SrSbVO5 (No. 2), -3% equibiaxial strain in (100) / r²SCAN / volume: 15.1 Å³/atom
Hf4Zr4CN (No. 12) / GGA-PBEsol / volume: 18.3 Å³/atom
lead(II) carbonate (No. 155) / vdW-DF-cx / calculated smallest direct gap: 3.630 eV; vs measured: PbCO3 (Pnma): band gap = 4.4 eV
Cs2H2Te (No. 15), +2% equibiaxial strain in (010) / r²SCAN / mean electron mass: 0.60 m_e